DFT results

Q: What does DD-r2SCAN give for Cd on the Zr site (Cd_Zr) in m-ZrO₂ (total spin moment of 0 μB in the 0 charge state and 1 μB in the -1 charge state) (remark: one charge is never the lowest (negative U))?
A: The mass-weighted displacement ΔQ between the charge states (0/-1) is 4.12 amu^½ Å and the largest displacement of an atom between the charge states (0/-1) is 0.70 Å.

Task: estimate the r²SCAN result for an O atom (bonded to 3 Ga; 3.34 Å from the defect) at interstitial H (charge +1; as a hydroxyl; nearest metals Ga at 2.3 Å, Ga at 2.4 Å, Ga at 2.7 Å, Ga at 2.7 Å and Ga at 3.0 Å) in amorphous Ga₂O₃ (a-Ga₂O₃) (remark: such values missed their lab check; a learned potential made the glass).
Answer: quadrupole coupling C_Q of ¹⁷O 5.63 MHz and field-gradient asymmetry η 0.52

Task: estimate the HSE result for H at an interstitial site (Hᵢ) in zinc-blende ZnS (F4̄3m) (total spin moment of 0 μB in the +1 charge state and 1 μB in the 0 charge state) (remark: a lower electronic state was found; one charge is never the lowest (negative U); one vibration describes it poorly; from an extrapolated curve; such barriers missed their lab check, and real ones can be far lower).
Answer: classical capture barrier from the configuration-coordinate curves (electron capture at charge +1) 0.21 eV

Q: What does r2SCAN+rVV10 give for the reaction O(surface) + 2 HCl(g) → 2 Cl(surface) + H2O(g) on SiO₂(0001) (α-quartz, initially bare, Si-O-Si terminated) after O → 2 Cl substitution at 2.8 sites/nm² (A = 1.44 nm² per surface cell) (remark: not checked against measurements; a rebuilt layer, which a real surface needn't reach)?
A: The mean reaction energy (from zero up to this coverage) is -0.42 eV and the mean reaction energy (from 1.4 per nm² up to this coverage) is -0.95 eV.

Task: estimate the HSE06+D3(BJ)//r2SCAN+rVV10 result for an individual hafnium adatom on the surface of monolayer 1T-SnS₂ (remark: the same calculation in r2SCAN+rVV10 missed its lab check on metal adatoms; the program warned about an electronic state; may depend on the cell and k-mesh).
Answer: adsorption energy from the free atom (negative if bound) -6.345 eV

Q: What does DD-PBE0 on HSE06 geometries give for the vacancy–Sc complex (V_N–Sc_Al) in 2H-AlN (charge -1, spin 1, about Cs symmetry, nucleus: Sc with 3 N at 2.11 to 2.16 Å, part of the defect and with the most spin)?
A: The net spin on the atom (in its Voronoi cell) is 0.657 electrons.

Q: What does LC-ωPBE-D3(BJ)/SMD//B3LYP-D4 give for the aqueous reaction HBr + Cd(OH)(SeH)(H2O)2 → CdBr(OH)(H2O)2 + SeH2 (undissociated molecules at 1 mol/L in pure water, no explicit solvent) (remark: checked against only a few measurements)?
A: The Gibbs energy of reaction at 25 °C is -46.6 kJ/mol.

Task: estimate the r2SCAN+rVV10 result for the Ni(111)/wz-ZnO(0001)/Ni(111) heterostructure under short-circuit conditions (8 cation layers thick, fcc Ni strained to match the film, abrupt interfaces, single domain) (remark: not checked against measurements; a band edge is near the Fermi level in r2SCAN+rVV10, so carriers may spill into the film).
Answer: out-of-plane polarization in the film's middle as a share of the bulk's 103 %

Task: estimate the HSE result for Ca on Al's site next to interstitial Cu in α-Al2O3 (R-3c) (charge -1, spin 1/2, about C3 symmetry, nucleus: O with 4 Al at 1.83 to 2.02 Å, 4.82 Å from the atom with the most spin, mean of 3 alike) (remark: this charge is never the stable one).
Answer: principal ¹⁷O hyperfine value (smallest in size) -5.42 MHz, principal ¹⁷O hyperfine value (middle in size) -5.48 MHz, principal ¹⁷O hyperfine value (largest in size) -6.34 MHz and core-polarization part of the isotropic ¹⁷O hyperfine coupling 0.01 MHz

Q: What does r2SCAN molecular dynamics give for the recoil ejection of N from the surface of bare cubic TaN(100) (50° off-normal (outward) kick at a random open azimuth to the topmost N with 5 N-Ta bonds to the surface, 11.22 eV, one trajectory, 0.77 nm² cell, 0 K)?
A: The force pulling the N back (at 6.67 fs) is -0.74 eV/Å, the force pulling the N back (at 13.05 fs) is 1.28 eV/Å, the force pulling the N back (at 19.12 fs) is 3.55 eV/Å, the force pulling the N back (at 28.3 fs) is 2.51 eV/Å, the force pulling the N back (at 39.39 fs) is 1.09 eV/Å and the force pulling the N back (at 55.92 fs) is 0.43 eV/Å.

Task: estimate the transition-state theory on r2SCAN+rVV10 result for Os_1 on Cu(100) (remark: this method missed its lab check on barriers; the prefactor is assumed, and may be tenfold off).
Answer: rate per path of exchange with a surface atom (25 °C) 50 s⁻¹, rate per path of exchange with a surface atom (100 °C) 7500 s⁻¹, rate per path of exchange with a surface atom (250 °C) 2.2e+06 s⁻¹ and rate per path of exchange with a surface atom (400 °C) 5.3e+07 s⁻¹

Q: What does rev-vdW-DF2//r2SCAN+rVV10 give for the ligand transfer F* + NbCl5 → Cl* + NbFCl4, which hands Cl to a top Ga atom (originally bonded to 5 F) on GaF3(01-12) at its fivefold site (2.01 nm² cell) (remark: not checked against measurements; the ligand ends on another atom)?
A: The reaction energy (from the separated reactants to the separated products) is -0.46 eV.

Task: estimate the HSE06 on r2SCAN+rVV10 geometries result for (Ti, C)-codoped rock-salt Al₀.₇₅Sc₀.₂₅N with 8.33% of the cations replaced by Ti and 8.33% of the anions by C (zero stress, one Al₃₂Sc₁₂Ti₄C₄N₄₄ special quasirandom structure (SQS)) (remark: this method missed its lab check).
Answer: calculated band gap (counting any defect levels) 1.71 eV

Task: estimate the TASK result for N replacing O near the interface of an amorphous Al₂O₃ layer on amorphous InGaZnO₄ (z = 0.4 Å into a-Al₂O₃ (z = 0 at interface 2), bonding neighbors: 2 Al, 2 In) (remark: one site in one model; a metastable level in HSE06; the glass itself may hold the carrier; the same calculation in HSE06 missed its lab check).
Answer: transition level above valence band of amorphous InGaZnO4 (0/-1) 0.92 eV

Q: What does RPBE//r2SCAN+rVV10 give for the reaction ZnEt* → Zn* + Et* (further dissociation; following ZnEt2 → ZnEt* + Et*; the grafted Zn is bonded to three Rh of the surface) on bare Rh(111) (0.99 nm² cell) (remark: not checked against measurements; its electronic state is in doubt; r2SCAN+rVV10's magnetism here may be an artefact)?
A: The activation barrier is 0.82 eV and the reverse barrier is 0.20 eV.

Q: What does ωB97M-V/SMD//B3LYP-D4 with no outer waters give for [Sc(SO₄)₂(H₂O)₄]− in water (pentagonal bipyramidal, singlet, ligand bound by 3 sulfuryl O; ligand, in any protonation state: sulfate)?
A: The lowest Wiberg bond order from Sc to the ligand's sulfuryl O is 0.41, the highest Wiberg bond order from Sc to the ligand's sulfuryl O is 0.55, the lowest Wiberg bond order from Sc to water is 0.30 and the highest Wiberg bond order from Sc to water is 0.33.

Q: What does r2SCAN-D4/SMD//B3LYP-D4 give for Ge-Ge bond cleavage by F⁻ in the germanium cluster model Ge(GeH₃)(OH)F-GeH₃ in water (explicit solvation by 3 further H2O, 1 mol dm⁻³ etchant, by an associative mechanism) (remark: this method missed its lab check)?
A: The Gibbs energy of the product complex relative to the separated reactants (25 °C) is 0.1 kJ/mol.

Q: What does HSE give for the Zn–Ge complex (Zn_In–Ge_In) in bixbyite In₂O₃ (charge +1, spin 1/2, on the In site with 6 O at a mean 2.18 Å and the In site with 6 O at a mean 2.19 Å, about C1 symmetry, nucleus: O with 1 Zn at 2.19 Å and 3 In at 2.26 to 2.43 Å, with the most spin) (remark: a lower, rearranged state exists)?
A: The isotropic ¹⁷O hyperfine coupling a is -48.4 MHz, the axial ¹⁷O hyperfine coupling b (A∥ = a + 2b) is -102 MHz, the quadrupole coupling eQVzz/h of ¹⁷O is -12.1 MHz, the field-gradient asymmetry η is 0.09, the net spin on the atom (in its Voronoi cell) is 0.672 electrons and the net s spin on the atom (in its PAW sphere) is 0.011 electrons.

Q: What does PBEsol on HSE06 geometries give for the F–In complex (Fᵢ–In_Ga) in hexagonal GaN (charge 0, spin 1/2, about C1 symmetry, nucleus: Ga with 4 N at 1.93 to 1.95 Å, 4.54 Å from the atom with the most spin) (remark: this charge is never the stable one)?
A: The quadrupole coupling eQVzz/h of ⁶⁹Ga is 3.47 MHz and the net spin on the atom (in its Voronoi cell) is 0.007 electrons.

Task: estimate the r2SCAN+rVV10 on rescaled rev-vdW-DF2 geometries result for outward diffusion of O at the Co/Si-terminated CoSi2(110) surface (1.2 O atoms/nm², from its most stable site 2.15 to 4.3 Å deep to that up to 2.15 Å deep) (remark: not checked against measurements; not the effective barrier, as the route passes a lower minimum that would trap the atom).
Answer: energy of the saddle point relative to the starting site (without zero-point energy) 0.81 eV

Q: What does harmonic transition-state theory on RPBE//rev-vdW-DF2 give for the reaction Ti(N(CH3)2)3(Cp)* → Ti(cyclo[CCHCHCHCH])(N(CH3)2)3* + H* on Si-terminated C54-TiSi2(111) precovered with 7.7 CH3 per nm² (lateral cell area: 1.82 nm²) (remark: the surface itself rearranges; an adsorbed state may be short-lived; the barrier may be too high, as the path starts above the reactants' lowest state; the layer rearranges into a higher form than its reference, and a lower one may exist; may be too fast, as any rise to the separated fragments isn't counted; the reactant is unbound in this method, so this means little)?
A: The log10 of the forward rate constant in s⁻¹ (200 °C) is -44.3, the log10 of the forward rate constant in s⁻¹ (300 °C) is -34.8 and the log10 of the forward rate constant in s⁻¹ (400 °C) is -28.0.

Q: What does HSE give for the C–Be complex (C_N–Be_B) in h-BN (at the measured lattice, charge 0, spin 1, about C2v symmetry, nucleus: N with 2 B at 1.41 to 1.42 Å and 1 Be at 1.51 Å, 2.75 Å from the atom with the most spin, mean of 2 alike) (remark: the ground state is unsure)?
A: The principal ¹⁴N hyperfine value (smallest in size) is 2.04 MHz, the principal ¹⁴N hyperfine value (middle in size) is 2.50 MHz, the principal ¹⁴N hyperfine value (largest in size) is 6.00 MHz and the core-polarization part of the isotropic ¹⁴N hyperfine coupling is -1.20 MHz.

Q: What does r2SCAN on HSE06 geometries give for the vacancy–F complex (V_O–F_O) in alpha-quartz GeO₂ (P3₁21) (charge 0, spin 1/2, about C1 symmetry, nucleus: O with 2 Ge at 1.74 to 1.78 Å, 4.13 Å from the atom with the most spin) (remark: this charge is never the stable one)?
A: The quadrupole coupling eQVzz/h of ¹⁷O is -6.96 MHz and the net spin on the atom (in its Voronoi cell) is 0.071 electrons.

Task: estimate the PBE0-D3(BJ)/SMD//B3LYP-D4 result for the aqueous cleavage of the Si-O bond of Si(OSi(OH)3)F2-OSi(OH)3 (a cluster model of SiO2) by water (helped by H3PO4) (explicit solvation by 3 further H2O, 1 mol dm⁻³ etchant, by an associative mechanism) (remark: this method missed its lab check).
Answer: Gibbs energy barrier at 25 °C (largest rise from the reactants or any minimum reached first) 56.1 kJ/mol and log10 of the Eyring rate per bond in s⁻¹ (25 °C, 1 mol/L of etchant) 3.0

Task: estimate the PBEsol on HSE06 geometries result for the W–Sc complex (W_Hf–Sc_Hf) in m-HfO₂ (charge 0, spin 1/2, about C1 symmetry, nucleus: Hf with 7 O at 2.04 to 2.23 Å, 3.42 Å from the atom with the most spin).
Answer: net spin on the atom (in its Voronoi cell) 0.008 electrons

Q: What does rev-vdW-DF2 give for RuCl₄* on CsCl-structured RuSi(110), Ru/Si-terminated, precovered with 14.4 Si nm⁻² (lateral cell area: 0.97 nm²) (remark: this method missed its lab check on clean surfaces)?
A: The adsorption energy (negative if bound) is -4.13 eV and the change in adsorption energy from the clean surface (positive if weaker) is 0.22 eV.

Task: estimate the r²SCAN result for an O atom (bonded to 2 In and 2 Ga; 3.99 Å from the defect) at interstitial H (charge +1; as a hydroxyl; nearest metals Ga at 2.2 Å, In at 2.6 Å, In at 3.0 Å, Ga at 3.1 Å and In at 3.2 Å) in amorphous In-Ga-O with In:Ga = 3:1 (remark: such values missed their lab check; a learned potential made the glass).
Answer: quadrupole coupling C_Q of ¹⁷O 2.68 MHz and field-gradient asymmetry η 0.58

Q: What does r²SCAN give for Nb (Im3̄m) (stretched along [111], otherwise unconstrained)?
A: The true tensile stress (at 25% tensile strain) is 23.0 GPa and the true tensile stress (at 27.5% tensile strain) is 24.7 GPa.

Q: What does r2SCAN with HSE06 band edges give for Sn on Ga's site in GaAl3P4 (P-43m) (an ordered alloy, with the pure elements as reservoirs) (remark: not checked against measurements)?
A: The formation energy with Fermi level in mid gap is 1.01 eV and the most stable charge with Fermi level in mid gap is 1 e.

Task: estimate the LAK on r2SCAN geometries result for a Ga atom (bonded to 4 O at 1.80 to 1.88 Å) (the higher in coupling of 2 such) in amorphous In-Ga-O with In:Ga = 1:5 (pristine structure from quench run 3) (remark: such values missed their lab check; a learned potential made the glass).
Answer: quadrupole coupling C_Q of ⁷¹Ga 17.6 MHz

Task: estimate the r2SCAN+rVV10 result for the reaction Si-CH3 + H2S → Si-SH + CH4 of one molecule with one Si-CH3 bond in Si₂₇C₁₈O₄₅H₅₄ model of porous organosilicate glass (SiCOH) with two methyls for every three silicon atoms (at one 1.84 Å bond picked as typical, with the attacked Si bonded to O at 1.62, O at 1.62, O at 1.64 and C at 1.84 Å, and the leaving C to H at 1.09, H at 1.09, H at 1.09 and Si at 1.84 Å at angles of 111°, 111° and 111° to the bond, at the transition state) (remark: the glass is a bond-switching model).
Answer: imaginary wavenumber with the rest of the glass held still 752 cm-1, distance from the attacked Si to the leaving C 2.18 Å, distance from the attacked Si to the molecule's S 2.56 Å, distance from the molecule's S to the transferred H 1.80 Å and distance from the leaving C to the transferred H 1.29 Å

Task: estimate the HSE06 ΔSCF on r2SCAN geometries result for the Si–Ge complex (Si_Y–Ge_Y) in cubic Y₂O₃ (charge 0, on the Y site with 6 O at 2.25 to 2.33 Å and the Y site with 6 O at 2.28 Å, atom: Ge with 3 O at 1.89 to 2.04 Å, part of the defect) (remark: such values missed their lab check).
Answer: core-level Ge 2p binding-energy shift (relative to Ge on Y's site at charge +1) -1.81 eV